First-principles data

We ran optB88-vdW//rev-vdW-DF2 on the reaction cyclo[C(CH(CH3)2)CH(O)CHC(CH3)CHCH]* → cymene* + O* on Ru(0001) (cymene: p-cymene) (remark: the same calculation in rev-vdW-DF2 missed its lab check) and found that its Ea from the adsorbed reactant is 0.50 eV.
We ran ωB97M-V//ωB97X-D3(BJ) on the gas-phase dissociation HOBr⁻ (in loosely held pieces) → BrO + H⁻ (remark: not checked against measurements) and found that its ΔE of dissociation at 0 K is 5.20 eV.
When the reaction [C4H9S]* + MoO2Cl2 → Cl* + [C4H9S]MoO2Cl at a full inhibitor layer of butanethiol (bound by BuSH + OH* → C4H9S* + H2O; 4.1 per nm²) on amorphous WO₃, OH coverage 4.1 nm⁻² (native WOx model) (1.46 nm² cell, gas at 10 Pa) is calculated with transition-state theory on HSE06-D3(BJ)//r2SCAN+rVV10 (remark: not checked against measurements; from a constrained structure, not a true saddle; one patch of a glass that a learned potential made; the separated products may be too high; with estimated vibrations), the log10(r_net / s⁻¹) per site at 250 °C, competing reactions neglected is -4.1, the log10(r_net / s⁻¹) per site at 400 °C, competing reactions neglected is -3.3 and the log10(r_net / s⁻¹) per site at 550 °C, competing reactions neglected is -2.8.
When an O atom (bonded to 2 In, 1 Ga and 1 Zn; 3.22 Å from the defect) at interstitial H (charge -1; as H on metal; nearest metals In at 1.9 Å, Zn at 1.9 Å, Zn at 3.0 Å, In at 3.1 Å and In at 3.3 Å) in a-InGaZnO (In:Ga:Zn = 5:1:6) is calculated with LAK on r2SCAN geometries (remark: such values missed their lab check; a learned potential made the glass; usually not the lowest form at this charge), the oxygen-17 quadrupolar coupling C_Q is -2.94 MHz.
We ran LAK on r2SCAN geometries on InGaZnO₄ (R3m) containing 1.4×10²¹ cm⁻³ of Ti_Zn defects (11.1% of Zn sites) (crystal with Ga and Zn in separate layers, periodic array of neutral dopants, at the undoped r2SCAN lattice, no spin-orbit coupling) (remark: not checked against measurements) and found that its total magnetic moment per dopant is 0.88 Bohr magnetons, its local magnetic moment of Ti is 0.77 Bohr magnetons and its magnetic moment on the neighbours of Ti is -0.02 Bohr magnetons.
When the process IrOBr₃(g) + e⁻ → IrBr₃(g) + O⁺(g) + 2e⁻ is calculated with PBE0-D3(BJ)//ωB97X-D3(BJ) (remark: not checked against measurements), the thermochemical threshold at 0 K is 17.73 eV.
When a pair of neutral Na and Co atoms in vacuum (lowest electronic state found, classical scattering by the repulsive part of the potential, by centre-of-mass energy) is calculated with scalar-relativistic MP2 (remark: not checked against measurements), the transport cross section at 100 eV is 2.67 Å², the transport cross section at 300 eV is 1.52 Å² and the transport cross section at 1000 eV is 0.713 Å².
We ran ωB97M-V//PBE0-D3(BJ) on the gas-phase reaction GaMe2(O2CH) → GaHMe2 + CO2 (remark: not checked against measurements) and found that its 298 K reaction enthalpy is 113.4 kJ mol⁻¹, its Gibbs energy change on reaction at 298 K and 1 bar is 68 kJ mol⁻¹, its Gibbs energy change on reaction at 500 K and 1 bar is 37 kJ mol⁻¹ and its Gibbs energy change on reaction at 700 K and 1 bar is 5 kJ mol⁻¹.
When one H2O molecule in porous low-k organosilicate glass (SiCOH) with two methyl groups per three Si atoms (simulated as Si₂₇C₁₈O₄₅H₅₄) is calculated with rev-vdW-DF2 on r2SCAN+rVV10 geometries (remark: not checked against measurements; the glass is a bond-switching model), the E(host + gas) − E(host) − E(free gas) at the most stable site (median of 5 cells) is -0.45 eV.
When gaseous ReO2(NMe2)⁻ (doublet, anion of: (dimethylamido)dioxorhenium) is calculated with ωB97X-D3(BJ), the energy of zero-point vibrations is 2.358 eV.
When the adsorbed-state dissociation Al(CH₃CH(CH₂)CH₃)I2* → AlI₂* + CH₃CH(CH₂)CH₃* on Al₃Sc(111) terminated by both Al and Sc is calculated with rev-vdW-DF2 (remark: this method puts whole depositions too far uphill), the reaction energy with each species adsorbed separately is 0.51 eV.
We ran PBE0-D3(BJ) on r2SCAN+rVV10 geometries on one Ar atom in Si₄₄N₆₂H₂₆ supercell representing amorphous SiN:H with 20 at% H (remark: not checked against measurements; the glass is a bond-switching model) and found that its E(host + gas) − E(host) − E(free gas) at the most stable site (median of 5 cells) is 0.22 eV.
We ran r2SCAN on interstitial C next to interstitial N in 4H-SiC (P63mc) (4H polytype, charge -1, on the C site with 4 Si at 1.89 Å) and found that its Bader partial charge q on one silicon atom lying 3.3 Å from the defect center is 2.76 e, its Bader partial charge q on one carbon atom lying 3.4 Å from the defect center is -2.75 e, its Bader partial charge q on one carbon atom lying 3.6 Å from the defect center is -2.75 e and its Bader partial charge q on one carbon atom lying 4.8 Å from the defect center is -2.73 e.
When bis(ethylcyclopentadienyl)ruthenium adsorbed on a full inhibitor layer of ethanol (bound by EtOH + OH* → C2H5O* + H2O; 4.7 per nm²), less one molecule per cell, on amorphous Ta₂O₅ film surface with an areal OH density of 4.7/nm² (1.27 nm² cell) is calculated with transition-state theory on ωB97M-V//r2SCAN+rVV10 (remark: not checked against measurements; one patch of a glass that a learned potential made; the slab has a lower form; with estimated vibrations), the Ea(molecular desorption, 250 °C) in the Arrhenius rate law is 0.87 eV, the log10(k_des/s⁻¹) for molecular desorption at 150 °C is 7.8, the log10(k_des/s⁻¹) for molecular desorption at 250 °C is 9.8 and the log10(k_des/s⁻¹) for molecular desorption at 350 °C is 11.2.
When the fifth transition state in the aqueous cleavage of the Si-N bond of SiF3-N(SiH3)2 (a cluster model of silicon nitride) by HCl (3 further explicit waters, etchant at 1 mol/L, its parts already together, associative path; at this point: Si-N breaks) is calculated with B3LYP-D4/C-PCM, the length of the Si–N bond to the leaving group is 2.692 Å and the modulus of the imaginary frequency ωi is 80 cm⁻¹.
We ran r2SCAN + Boltzmann transport with a constant mean free path on LaPtIn (P-62m) (r2SCAN structure) (remark: this method missed its lab check) and found that its low-field Hall coefficient R0 for H ∥ a at T = 295 K is 0.788 ×10⁻¹⁰ m³/C, its 295 K low-field ordinary Hall coefficient (B along c, electrons negative, holes positive) is 5.29 ×10⁻¹⁰ m³/C and its ordinary RH at 295 K (low-field limit, directional average, negative if electron-like) is 2.29 ×10⁻¹⁰ m³/C.
We ran one-shot HSE06 on r2SCAN+rVV10 orbitals and geometries on a t-HfO₂ (100) slab in vacuum (P42/nmc, 8 cation layers) (indexed on a 3.6 × 3.6 × 5.2 Å cell, with 1 HF taken up on each face per 37 Å² cell) (remark: not checked against measurements; it may have no barrier to the lower form; only metastable) and found that its surface energy per unit area (mean of both faces, relative to the crystal and free HF at 0 K) is 0.4 J/m^2 and its energy above the monoclinic bulk (space group P21/c), with HF referenced to the free molecule at 0 K is 267.9 meV per cation.
When the homogeneous gas reaction in which Nb(CH₃O)₅ and SiH₂Cl₂ swap ligands to yield Nb(CH₃O)₄Cl and SiH₂ClOCH₃ is calculated with transition-state theory with Eckart tunneling on ωB97M-V//ωB97X-D3(BJ) (remark: not checked against measurements; a lower saddle may exist; overstated, as the saddle lies below the reactants), the log₁₀[k∞(100 °C)/(cm³ molec⁻¹ s⁻¹)] is -14.2, the log₁₀[k∞(200 °C)/(cm³ molec⁻¹ s⁻¹)] is -14.6, the log₁₀[k∞(300 °C)/(cm³ molec⁻¹ s⁻¹)] is -14.9 and the log₁₀[k∞(400 °C)/(cm³ molec⁻¹ s⁻¹)] is -15.0.
We ran r2SCAN on an O atom (bonded to 2 In and 1 Zn at 1.92 to 2.05 Å) in low-density non-crystalline InGaZnO₄ (mass density 5.24 g/cm³) (defect-free, quenched sample 1) (remark: such values missed their lab check; a learned potential made the glass; the sign means little, as η is near 1) and found that its oxygen-17 quadrupolar coupling C_Q is -5.28 MHz and its quadrupolar asymmetry is 0.94.
We ran a collision-limit estimate on CCSD(T)//PBE0-D3(BJ) on the gas-phase reaction AlCl2(acac) → AlCl(acac) + Cl (acac: acetylacetonato) (remark: not checked against measurements) and found that its log₁₀ of the upper-bound high-pressure-limit rate coefficient in s⁻¹ at 200 °C is -40.2, its log₁₀ of the upper-bound high-pressure-limit rate coefficient in s⁻¹ at 300 °C is -30.1 and its log₁₀ of the upper-bound high-pressure-limit rate coefficient in s⁻¹ at 400 °C is -23.1.
We ran PBEsol on Li-substituted wurtzite Zn₀.₆₇Mg₀.₃₃O, 4.17% on cation sites, with 2.08% of O sites vacant to compensate (stress-free, one quasi-random Zn30Mg16Li2O47 cell) (remark: the same calculation in r2SCAN+rVV10 missed its lab check) and found that its basal-plane high-frequency permittivity ε∞,11, 3 ∥ c is 4.00 and its optical dielectric constant along the c-axis is 4.09.
When an O atom (bonded to 1 In, 1 Ga and 2 Zn; 3.40 Å from the defect) at an O vacancy (charge 0; the missing O was bonded to 1 In, 1 Ga and 1 Zn; nearest metals Zn at 1.5 Å, Ga at 1.7 Å, In at 2.1 Å, Ga at 2.9 Å and Zn at 3.5 Å) in a-InGaZnO (In:Ga:Zn = 2:1:1) is calculated with r2SCAN (remark: such values missed their lab check; a learned potential made the glass), the oxygen-17 quadrupolar coupling C_Q is -2.28 MHz and the quadrupolar asymmetry is 0.59.
We ran PBEsol ΔSCF on r2SCAN+rVV10 geometries on an S atom (in a molecule with no bond to the surface; bonded to 3 O and C) of intact adsorbed MeSO3H on am-SiO₂ with a surface OH concentration of 4.1 per nm² (coverage 0.69 per nm²) (remark: not checked against measurements; one small patch, and a learned potential made the glass; the surface is metastable, as it has a lower form) and found that its S 2p3/2 core-level shift (CLS) referenced to S with 3 O and one C as bonded neighbors in the free methanesulfonic acid molecule is -0.63 eV.
We ran HSE06 on interstitial O neighboring Ga-site Si in beta-gallia (charge 0, spin 1/2, on the Ga site with 4 O at a mean 1.84 Å, about C1 symmetry, nucleus: O with 1 Si at 1.76 Å, 2 Ga at 1.92 to 2.02 Å and 1 O at 2.01 Å, 2.01 Å from the atom with the most spin) (remark: this charge is never the stable one) and found that its isotropic ¹⁷O hyperfine constant A_iso is -58.5 MHz, its ¹⁷O anisotropic hfi parameter (A∥ − a)/2 is -44.4 MHz, its Voronoi spin population of the atom is 0.245 electrons, its s-orbital spin population in the atom's PAW sphere is 0.009 electrons and its p-projected spin magnetization within the atom's PAW sphere is 0.219 electrons.